{"compound": "magnesium tungsten sulfide (MgWS4)", "space_group": "C2/c, No. 15", "method": "r²SCAN+rVV10", "cell volume per atom [Å³ per atom]": 21.8}
{"compound": "Y3Ru2In intermetallic", "space_group": "P4/mmm, No. 123", "system": "under biaxial strain of +1% in the (110) plane", "method": "SevenNet-l3i5 (machine-learned potential)", "cell volume per atom [Å³ per atom]": 22.8}